Calculated properties

r2SCAN-D4//ωB97X-D3(BJ) gives the gas-phase silylation Ta((CH3)3CN)(N(CH3)2)3 + SiH4 → Ta((CH3)3CN)(N(CH3)2)2(SiH3) + HN(CH3)2 (remark: not checked against measurements) an enthalpy of activation at 298 K (singlet pathway, from separated reactants) of 107.4 kJ/mol.